Computed values

compound; system; functional; remark; smallest-magnitude principal component of A(²⁷Al) [MHz]; principal ²⁷Al hyperfine coupling of second-largest magnitude [MHz]; ²⁷Al principal hyperfine constant A_ii (largest in magnitude) [MHz]
aluminum nitride; gallium–nitrogen complex (Ga_Al–N_i), charge +1, spin 1, about Cs symmetry, nucleus: Al with 4 N at 1.84 to 1.88 Å, 2.62 Å from the atom with the most spin, mean of 2 alike; HSE06; the isotropic part lacks core polarization; 17.9; 18.2; 31.5
alpha-aluminium oxide; calcium–hafnium complex (Ca_Al–Hf_Al), charge +1, spin 1/2, about C1 symmetry, nucleus: Al with 6 O at 1.84 to 1.97 Å, 1.87 Å from the atom with the most spin; HSE06; the isotropic part lacks core polarization; -9.79; -11.7; -12.4